DFT results

HISS gives an O vacancy with added S near the interface of amorphous Al2O3 on amorphous InGaZnO4 (0.2 Å into the amorphous InGaZnO4 from interface 1) (remark: one site in one model; a lower structure may be missing; includes a wider rearrangement of the stack; not checked against measurements) a sulfur binding energy (positive when bound, relative to the free atom) for E<sub>F</sub> at the top of the valence band of amorphous InGaZnO<sub>4</sub> of 7.52 eV and a binding energy of S relative to a free S atom (positive if bound), Fermi level at midgap of amorphous InGaZnO<sub>4</sub> of 3.96 eV.

PBEsol gives a Sn dopant on a Hf site (Sn<sub>Hf</sub>) in monoclinic hafnia (charge -2) an on-site force constant of Sn along the softest direction of 10.4 eV/Å², a middle eigenvalue of the on-site force-constant matrix of Sn of 12.7 eV/Å² and an on-site force constant of Sn along the stiffest direction of 14.1 eV/Å².

r2SCAN predicts that an O atom (bonded to 2 In, 1 Ga and 1 Zn; 3.14 Å from the defect) at an O vacancy holding one H (charge +1; as H on metal; the missing O was bonded to 3 In; nearest metals In at 1.9 Å, In at 2.2 Å, In at 2.3 Å, Ga at 2.9 Å and Ga at 3.5 Å) in amorphous InGaZnO4 (cooled at 3 K/ps) (remark: such values missed their lab check; a learned potential made the glass) has a ¹⁷O C_Q of 1.58 MHz and an electric-field-gradient (EFG) asymmetry η of 0.74.

ωB97M-V//r2SCAN+rVV10 gives the reaction Cl* + H* → HCl(g) (recombinative desorption; both atoms leave one Ge atom) with both atoms from the first of two neighbouring top atoms that aren't dimerised (GeH-Cl and GeH-H) on otherwise H-covered Si(001)-2×1, with its top two layers of Ge (2.36 nm² cell) (remark: r2SCAN+rVV10 missed its lab check on barriers) an activation energy barrier (E<sub>a</sub>) of 2.15 eV and an activation energy of the reverse reaction starting from the adsorbed products of 0.79 eV.

optB88-vdW//rev-vdW-DF2 predicts that cyclo[C(CH(CH<sub>2</sub>)<sub>2</sub>)CHCC(CH<sub>3</sub>)(O)CHCH](ads) + O(ads) → cyclo[C(CH(CH<sub>2</sub>)<sub>2</sub>)CCHC(CH<sub>3</sub>)(O)CCH](ads) + OH(ads) on Ru(10-15) (remark: the same calculation in rev-vdW-DF2 missed its lab check) has a transition-state energy relative to the separately adsorbed reactants of 1.49 eV.

HSE06+rVV10 on r2SCAN+rVV10 geometries gives one Pt atom on free-standing monolayer h-BN with a single B vacancy, at 2% biaxial tension (remark: the same calculation in r2SCAN+rVV10 missed its lab check) an E<sub>bind</sub> at the most favourable binding site, free-atom reference, positive when bound of 7.11 eV, an E<sub>TS</sub> (through-sheet penetration, free atom = 0) of -6.02 eV, a lowest-energy-site energy with respect to an adatom on the pristine monolayer of -5.42 eV and an energy at the top of the pass-through path measured from the adatom state on the pristine monolayer of -4.33 eV.

PBEsol gives aluminum atoms randomly occupying molybdenum lattice sites in molybdenum (Im-3m, cubic) (12.0 per 100 lattice sites) a ρ of 9.64 g/cm³ and a (V − V<sub>perfect</sub>)/V<sub>perfect</sub> at equal number of lattice sites (uncertainty ≥ 0.5 pp) of -0.7 %.

scalar-relativistic PBE0 predicts that the isolated neutral Al–Ga diatomic system (lowest electronic state found, classical scattering by the repulsive part of the potential, by centre-of-mass energy) (remark: not checked against measurements) has a momentum-transfer cross section at 100 eV of 3.03 Å², a momentum-transfer cross section at 300 eV of 1.78 Å², a momentum-transfer cross section at 1000 eV of 0.882 Å² and a momentum-transfer cross section at 3000 eV of 0.406 Å².

HSE06 (partly with r2SCAN force constants) + T-matrix and Boltzmann transport predicts that a Ge dopant on an In site (Ge<sub>In</sub>) in zinc blende indium arsenide (F-43m, cubic) (charge +1, no free-carrier scattering, 1e20 defects/cm³) (remark: the same calculation in r2SCAN missed its lab check on dopants that give free carriers; the defect's scattering is probably a little low) has a lattice thermal conductivity κ<sub>L</sub> at 200 K of 32.5 W/m-K, a lattice thermal conductivity κ<sub>L</sub> at 400 K of 16.0 W/m-K and a lattice thermal conductivity κ<sub>L</sub> at 600 K of 10.2 W/m-K.

scalar-relativistic LDA predicts that the isolated neutral N–W diatomic system (lowest electronic state found, relative to the separate atoms) (remark: not checked against measurements) has an energy relative to the separated atoms at R = 0.5 Å of 766.1 eV, an energy relative to the separated atoms at R = 0.6 Å of 419.7 eV and an energy relative to the separated atoms at R = 0.7 Å of 234.5 eV.

r2SCAN+rVV10//rev-vdW-DF2 predicts that the reaction CH2CC(C)CHCHC* → CH2CCCHCHC* + C* on Ni/Si-terminated NiSi(111) (remark: not checked against measurements; the surface itself rearranges) has a Δ<sub>r</sub>E for separately adsorbed species of -0.09 eV.

transition-state theory on optB88-vdW//r2SCAN+rVV10 (no better than guessing on published processes) gives the initial uptake of tricarbonyl(trimethylenemethane)ruthenium after the inhibitor trimethoxy(propyl)silane (100 Pa; a layer with a one-molecule gap in each cell wherever it stays) on bare Ru(0001) versus methylated amorphous SiO<sub>2</sub> (a model of SiOCH), with 2.8 Si-CH<sub>3</sub> and 1.4 OH per nm² (precursor at 10 Pa) (remark: r2SCAN+rVV10 missed its lab check on sticking probabilities; first steps on ideal surfaces, not a film's selectivity; one patch of a glass that a learned potential made; the limits are for a further step that takes 1 s or no time; the slab may have a lower form; this approach missed its lab check on selectivity; uptake on Ru(0001) may be too high; uptake on SiOCH may be too low) a lower bound on log10 of the ratio of uptake rates, Ru(0001) to SiOCH, at 250 °C of 7.5, a lower bound on log10 of the ratio of uptake rates, Ru(0001) to SiOCH, at 350 °C of 7.0, an upper estimate of log10 of the uptake rate on Ru(0001) relative to SiOCH at 250 °C of 9.1 and an upper estimate of log10 of the uptake rate on Ru(0001) relative to SiOCH at 350 °C of 10.5.

PW6B95-D3(BJ)//ωB97X-D3(BJ) predicts that the gas-phase silylation Rh(CH2CHCHCH2)Cp + SiH4 → Rh(CH2CHCHCH2)(SiH3) + CpH (remark: not checked against measurements) has a ΔH<sub>r</sub>(T = 298 K) of 188.1 kJ mol⁻¹.

scalar-relativistic r2SCAN gives the isolated neutral Ru–Re diatomic system (lowest electronic state found, positive if the Re end is positive) an electric dipole moment at an internuclear distance of 0.35 Å of 2.59 D, an electric dipole moment at an internuclear distance of 0.4 Å of 0.30 D, an electric dipole moment at an internuclear distance of 0.45 Å of 0.45 D, an electric dipole moment at an internuclear distance of 0.5 Å of 0.02 D, an electric dipole moment at an internuclear distance of 0.6 Å of -2.78 D and an electric dipole moment at an internuclear distance of 0.7 Å of 0.39 D.

DD-RSH-CAM gives an Ag dopant on an In site (Ag<sub>In</sub>) in zinc blende indium phosphide (F-43m, cubic) (remark: may be too deep; less sure for a partly filled d or f shell) a (-/0) acceptor level above the valence band of 0.39 eV, a (-/0) acceptor level below the conduction band of 1.06 eV, a (2-/-) double acceptor level above the valence band of 0.79 eV and a (2-/-) double acceptor level below the conduction band of 0.66 eV.

r2SCAN+rVV10 gives the etch step (*O)3Si(CF3) + HCl(g) → (*O)2SiCl(CF3) + *OH (HCl breaking the Si-O back bond) on α-cristobalite SiO2(101) with 4.9 single silanols per nm² (1.63 nm² cell) (remark: charges from the smooth valence density) a Bader effective charge of the reacting O atom at the reaction's saddle point of -1.56 e, a Bader effective charge of the reacting Si atom at the reaction's saddle point of 3.08 e, a Bader effective charge of the reacting Cl atom at the reaction's saddle point of -0.67 e and a Bader effective charge of the reacting H atom at the reaction's saddle point of 0.63 e.

r2SCAN+rVV10 gives an isolated slab with 8 metal-atom layers built from bulk ferroelectric Pca21 ZrO<sub>2</sub> in the (110) orientation (polar axis c, at -1.5% biaxial strain, bare) (remark: not checked against measurements) an effective coordination number (ECN) in cation layer 1 from the surface, top and bottom averaged of 5.3, an effective coordination number (ECN) in cation layer 2 from the surface, top and bottom averaged of 6.7, an effective coordination number (ECN) in cation layer 3 from the surface, top and bottom averaged of 6.9 and an effective coordination number (ECN) in cation layer 4 from the surface, top and bottom averaged of 6.8.

ωB97X-D3(BJ) predicts that the gas-phase proton-transfer reaction TaF<sub>5</sub> + H<sub>2</sub>O<sub>2</sub> → Ta(OOH)F<sub>4</sub> + HF has an interatomic distance R(Ta-O) of the newly created bond in the first product of 1.96 Å, a MBO of the newly formed Ta–O bond in product 1 of 1.30, a Ta Hirshfeld charge (first product) of 0.93 e, a H-F bond length in the second product (bond formed by the reaction) of 0.93 Å and a second-product Mayer bond order for the newly created H–F bond of 0.97.

rev-vdW-DF2 on r2SCAN+rVV10 geometries gives Na single atom on a free-standing 1H-WSe<sub>2</sub> monolayer with a single O-for-Se substitution in the top Se layer (remark: not checked against measurements) a penetration barrier from above, relative to the landing site of 5.68 eV and a permeation barrier through the sheet from the lower side, relative to the adsorption site where the atom lands of 5.22 eV.

transition-state theory on rev-vdW-DF2//r2SCAN+rVV10 gives the reaction Hf(NMe2)4 → Hf(NMe2)3* + NMe2* (Hf(NMe2)4 = tetrakis(dimethylamido)hafnium) at a full inhibitor layer of trimethoxy(propyl)silane (bound by Si(nPr)(OMe)3 → SiC5H13O2* + CH2O* + ½ H2; 2.0 per nm²) on pristine W(110) (1.48 nm² cell, gas at 10 Pa) (remark: not checked against measurements; the inhibitors move aside, over an unknown barrier; with estimated vibrations) a common logarithm of the forward reaction rate coefficient (per second, from the adsorbed state) at 250 °C of -9.1.

ωB97X-D3(BJ) predicts that gaseous iPrCp (name: isopropylcyclopentadienyl radical) has a minimum C-H bond length of 1.089 Å, a max. C-H bond distance of 1.107 Å, a shortest carbon–carbon bond length of 1.361 Å and a longest C–C bond distance of 1.540 Å.

HSE06 (partly with r2SCAN force constants) + T-matrix and Boltzmann transport predicts that an Al interstitial (Al<sub>i</sub>) in B1 magnesium oxide (charge +3, no free-carrier scattering, 1e20 defects/cm³) (remark: the same calculation in r2SCAN missed its lab check on dopants that give free carriers; the defect's scattering is probably a little low) has a lattice thermal conductivity at 300 K with a boundary scattering length of 20 nm of 13.4 W/m-K, a lattice thermal conductivity at 300 K with a boundary scattering length of 100 nm of 18.9 W/m-K and a lattice thermal conductivity at 300 K with a boundary scattering length of 1000 nm of 24.3 W/m-K.

transition-state theory on rev-vdW-DF2//r2SCAN+rVV10 predicts that the reaction MeSH → CH3S* + H* (by C-H scission, with the H going to the surface's N; MeSH = methanethiol) on bare TiN(100) (1.16 nm² cell, gas at 10 Pa) (remark: this method missed its lab check on sticking probabilities; with estimated vibrations) has a common logarithm of the forward reaction rate coefficient (per second, from the adsorbed state) at 250 °C of 1.6.

PBEsol + Boltzmann transport with a constant mean free path gives Na2Au (I4/mcm) (r2SCAN structure) (remark: the same calculation in r2SCAN missed its lab check; a component's sign depends on the scattering that is assumed; so anisotropic that a polycrystal's value can lie far from the mean) an ordinary low-field Hall coefficient R<sub>H</sub> for B ∥ a at 295 K (negative for electrons) of -1.99 ×10⁻¹⁰ m³/C, an ordinary weak-field Hall coefficient at 295 K with the field along the c axis (negative for electron-like carriers) of -0.309 ×10⁻¹⁰ m³/C and a 295 K ordinary Hall coeff. (low field, avg. over directions, − for electrons, + for holes) of -1.43 ×10⁻¹⁰ m³/C.

r2SCAN (VASP) predicts that vanadium replacing silicon at the intrinsic stacking fault on the (111) plane in silicon carbide (F-43m, cubic) (charge +1, relative to its site in the bulk on the polar fault's lower-energy side) (remark: not checked against measurements; uncertain by about 0.01 eV from the potential step across the fault) has an E<sub>seg</sub> (hexagonal stacking, 0.3 Å from the fault midplane toward the cation face) of 0.131 eV, a segregation energy E<sub>seg</sub> (negative if favourable) in locally hexagonal stacking, 2.2 Å from the fault centre on the anion-face side of 0.218 eV, a relative energy of the site with local cubic stacking 2.8 Å from the fault midplane on the cation-face side of 0.031 eV, a site energy at 4.7 Å from the fault center toward the anion face (cubic stacking) of 0.250 eV and a site energy at 12.3 Å from the fault center toward the anion face (cubic stacking) of 0.244 eV.

ωB97X-D3(BJ) predicts that the homogeneous gas reaction in which Co(CO)<sub>3</sub> oxidatively adds SiH<sub>4</sub> to afford CoH(SiH<sub>3</sub>)(CO)<sub>3</sub> (remark: the bond is only partly broken in the product) has a Hirshfeld charge at the Co center of the product of -0.05 e.

ωB97X-D3(BJ) gives gaseous InF3(py)⁺ (doublet, in loosely held pieces, cation of: trifluoro(pyridine)indium) a zero-point vibrational energy of 2.549 eV.

r2SCAN+rVV10 predicts that the reaction Si-N + NH3 → Si-NH2 + H-N of one molecule with one Si-N bond in amorphous SiOCN with 11% H (modelled as Si40O40N18C10H14) (at one 1.75 Å bond picked for a low transition state and for a low product, with the attacked Si bonded to 2 O and 2 N, and the leaving N to 3 Si at angles of 125° and 126° to the bond) (remark: barely checked against measurements; the glass is a bond-switching model; probably about 0.2 eV too low, to judge by coupled cluster on molecules) has a transition-state energy relative to the gas-phase molecule and pristine glass of 0.43 eV and a reaction barrier measured from the molecule's most stable state beside the bond of 1.09 eV.

HSE06+rVV10 on r2SCAN+rVV10 geometries gives one Ru atom on free-standing monolayer 1H-MoS2 with O in place of both S atoms of one column (where it lands, in a periodic sheet of 81 atoms) a HOMO energy relative to the vacuum level on the atom's side of -5.35 eV and a LUMO level, with the atom-side vacuum level as zero of -4.11 eV.

harmonic transition-state theory on rev-vdW-DF2 predicts that H loss from C<sub>2</sub>H<sub>6</sub>* to give C<sub>2</sub>H<sub>5</sub>* and H* on the Si-terminated (210) facet of TiSi (axis convention b < c < a) (remark: this method missed its lab check on barriers) has a log10 of the forward rate constant in s⁻¹ at 200 °C of 2.1, a log10 of the forward rate constant in s⁻¹ at 300 °C of 3.9, a log10 of the forward rate constant in s⁻¹ at 400 °C of 5.1, a log10 of the site-normalized backward rate constant in s⁻¹ at unit coverages, 300 °C of 8.0 and a log10 of the reactive sticking probability at 300 °C of -8.1.

rev-vdW-DF2 gives AlH3(N(CH3)3) adsorbed on Al/Ni-terminated NiAl(110) precovered with 1.8 (Cp) per nm² (1.64 nm² cell) a net Bader charge of the adsorbate of 0.35 e, an adsorbate-induced work function change of -0.64 eV and a wavenumber of the stiffest harmonic adsorbate mode of 3043 cm⁻¹.

DD-RSH-CAM gives a Cr dopant on a Sc site (Cr<sub>Sc</sub>) in cubic scandia (on the 8a site with 6 O neighbours at a mean 2.12 Å) (remark: less sure for a partly filled d or f shell; the host's gap may be too wide; this method missed its lab check) a (+/3+) transition level above the valence band of 0.60 eV, a (+/3+) transition level below the conduction band of 6.68 eV, a (0/+) donor level above the valence band of 1.48 eV, a (0/+) donor level below the conduction band of 5.80 eV, a (-/0) acceptor level above the valence band of 5.41 eV and a (-/0) acceptor level below the conduction band of 1.87 eV.